Computed values

We ran LAK on r²SCAN geometries on an O atom (neighbours Ga at 2.01 Å (which has 4 O), In at 2.08 Å (3 O), In at 2.16 Å (5 O), In at 2.16 Å (5 O); 4.01 Å from the defect) at an O vacancy holding one H (charge 0; as H on metal; the missing O was bonded to 2 In, 1 Ga and 1 Zn; nearest metals Ga at 1.8 Å, In at 2.0 Å, In at 2.5 Å, Zn at 2.6 Å and In at 3.2 Å) in underdense amorphous InGaZnO₄ of density 5.53 g/cm³ (remark: a learned potential made the glass; this form is never the stable one in HSE06) and found that its local s spin magnetization inside the PAW sphere is 0.007 electrons and its p-orbital spin population in the atom's PAW sphere is 0.073 electrons.